DFT results

Formula; Space group; Case; Method; Remark; Result
ScSbSe2Te; -; two-dimensional crystal, +1% in-plane biaxial strain; PBEsol; doubtful; E_vac − E_CBM 4.19 eV
hexagonal HfMoN2; P-6m2; -; PBE; -; V/N 10.9 A^3/atom